Formula  Symmetry  Functional  Volume [Å³ per atom]
Li7Mg4N5  #160  r²SCAN  10.3